{"compound": "RuHF4···GeH3F product complex formed by gas-phase ligand exchange between RuF5 and GeH4", "system": "spin-3/2 state", "method": "ωB97M-V//ωB97X-D3(BJ)", "remark": "not checked against measurements", "298 K enthalpy referenced to the isolated reactants [kJ/mol]": -213.8}
{"compound": "gas-phase ion-pair formation e⁻ + SeH(OSiMe3) → SeH⁻ + OSiMe3⁺ (rearranged) + e⁻", "method": "r²SCAN-D4//ωB97X-D3(BJ)", "remark": "not checked against measurements", "thermochemical threshold at 0 K [eV]": 6.53}
{"compound": "B substituting for Si at the coincidence interface of tetragonal MoSi2(110) with Ti-terminated TiN(111)", "system": "substituting for Si 0.6 Å from the interface plane, one solute atom per 0.71 nm², matched at 4:9 surface cells, rotated by 0.1°, TiN strained by 0.9% and 0.6%", "method": "r2SCAN", "remark": "not checked against measurements; an idealized interface, with no sites tried inside the TiN", "bulk-to-segregation-site energy difference for the solute, substitutional in bulk MoSi2 as reference (negative = exothermic segregation) [eV]": -0.42}
{"compound": "wurtzite GaN", "system": "pair made of an As-for-N substitution and a Cd-for-Ga substitution, charge 0, spin 1/2, about Cs symmetry, nucleus: Ga with 3 N at 1.92 to 1.94 Å and 1 As at 2.28 Å, 2.28 Å from the atom with the most spin", "method": "PBEsol on HSE06 geometries", "CQ(⁶⁹Ga) [MHz]": 15.2, "integrated spin magnetization in the atom's Voronoi volume [electrons]": 0.010}
{"compound": "the reaction CH3OH* → CH2OH* + H* on Mo(110) precovered with 1.8 CH2CHCHCH2 per nm²", "system": "1.12 nm² cell", "method": "RPBE//rev-vdW-DF2", "remark": "not checked against measurements; the layer has a lower arrangement that the search missed", "reaction energy at infinite separation of the adsorbed species [eV]": -0.40}
{"compound": "SiCl4* → SiCl3* + Cl* step on Co/Si-terminated CoSi(100) carrying 3.2 preadsorbed N,N'-dimethylacetamidinate (Me-amd) ligands per nm²", "system": "1.56 nm² cell, Me-amd: N,N'-dimethylacetamidinate", "method": "harmonic transition-state theory on RPBE//rev-vdW-DF2", "remark": "the layer has a lower arrangement that the search missed; the barrier may be too low, as DFT didn't follow the whole path; a lower path may have been missed; may be too fast, as any rise to the separated fragments isn't counted", "log10 of the forward rate constant in s⁻¹ at 200 °C": -3.7, "log10 of the forward rate constant in s⁻¹ at 300 °C": -0.8, "log10 of the forward rate constant in s⁻¹ at 400 °C": 1.2}
{"compound": "AlCl3 on aluminum-terminated D0₂₃-structured ZrAl3(110)", "method": "rev-vdW-DF2", "remark": "this method missed its lab check on binding energies", "G_ads (harmonic), 10 Pa, 200 °C [eV]": -0.96, "G_ads (harmonic), 10 Pa, 300 °C [eV]": -0.71, "G_ads (harmonic), 10 Pa, 400 °C [eV]": -0.47}
{"compound": "Si0.5Ge0.5(100)-(2×1), with one Cl on each dimer atom", "system": "N atom (in FN; bonded to F, and to Si and Ge of the surface) of reacted NF3 (split into FN (on Ge and Si), F (on Si) and F (on Ge)), coverage 0.82 per nm²", "method": "HSE06 ΔSCF on r²SCAN+rVV10 geometries", "remark": "one random arrangement of the alloy; other products may be lower; less sure, as electrons probably drifted into a level that the hole pulls down", "EB(N 1s) (adsorbate-free surface E_vac = 0, calibrated to one experimental line) [eV]": 405.00}
{"compound": "bare Si(100)-p(2×2) surface with asymmetric dimers", "system": "one impact of a neutral 25 eV Cl atom, normal incidence, impact line 1.79 Å from a top Si atom and 0.84 Å from another Si atom 1.4 Å below the top, slab at 0 K, at peak force on the projectile", "method": "PBEsol on r²SCAN geometries", "remark": "not checked against measurements; one trajectory, not a mean", "potential energy relative to the slab at rest and the projectile at infinity [eV]": 4.59}
{"compound": "the gas-phase protolysis WCl4F2 + HF → WCl3F3 + HCl", "method": "ωB97X-D3(BJ)", "molar reaction entropy ΔrS at T = 298 K and p = 1 bar [J/(mol K)]": 14.4, "zero-point energy difference (products minus reactants) [kJ/mol]": -3.8}
{"compound": "fragmentation of adsorbed Al(CH3CH(CH2)CH3)3 into surface-bound Al(CH3CH(CH2)CH3)2 and CH3CH(CH2)CH3 species on the (110) face of RuAl terminated by aluminum and ruthenium", "method": "rev-vdW-DF2", "remark": "this method puts whole depositions too far uphill", "reaction energy at infinite separation of the adsorbed species [eV]": -0.38}
{"compound": "NbN", "space_group": "P-6m2", "system": "K migration by the vacancy mechanism, on Nb's site, paired with a vacancy of Nb", "method": "r2SCAN", "remark": "a structure wasn't relaxed in its final electronic state", "potassium Bader net charge in the minimum-energy state [e]": 0.62, "m_K, lowest-energy state [Bohr magnetons]": 0, "ground-state relaxation volume [Å³]": 1.5, "minimum K-N distance in the ground state [Å]": 2.34, "minimum K-Nb distance in the ground state [Å]": 2.85}
{"compound": "amorphous indium-gallium oxide (1:5 In:Ga)", "system": "O atom (bonded to 1 In and 2 Ga; 2.80 Å from the defect) at interstitial H (charge -1; as H on metal; nearest metals Ga at 1.6 Å, Ga at 2.9 Å, In at 3.4 Å, In at 3.4 Å and Ga at 3.5 Å)", "method": "HSE06 on r²SCAN geometries", "remark": "such values missed their lab check; a learned potential made the glass; usually not the lowest form at this charge", "¹⁷O quadrupole coupling constant (C_Q) [MHz]": 5.72}
{"compound": "fluorinated (001) surface of monoclinic HfO2 with a bridging F coverage of 7.6 nm⁻²", "system": "P atom (bonded to 3 H, and to Hf of the surface) of intact adsorbed PH3, surface coverage 0.95 nm⁻²", "method": "HSE06 ΔSCF on r²SCAN+rVV10 geometries", "remark": "its lab check passed, but had no case like this; one of several forms of this termination; the surface is metastable, as it has a lower form", "EB(P 2p3/2) (adsorbate-free surface E_vac = 0, calibrated to one experimental line) [eV]": 137.23}
{"compound": "amorphous gallium-zinc oxide (1:1 Ga:Zn)", "system": "Zn atom (bonded to 4 O at 1.92 to 2.02 Å) (the lower in coupling of 2 such), melt-quench model no. 4, without defects", "method": "HSE06 on r²SCAN geometries", "remark": "such values missed their lab check; a learned potential made the glass", "QCC C_Q for Zn-67 [MHz]": -20.5}
{"compound": "clean (110) facet of GaP", "system": "etch step *PH2 + *PH → *P + PH3(g) (PH3 forming from PH2 and a neighbouring PH; once the site has reacted with 3 HCl), simulation cell of 1.25 nm²", "method": "HSE06-D3(BJ)//r²SCAN+rVV10", "remark": "not checked against measurements; the initial surface may have a lower form; the product's form varies between like surfaces", "reaction energy to separated products [eV]": 2.53, "ΔE (adsorbed products, before desorption) [eV]": 1.33}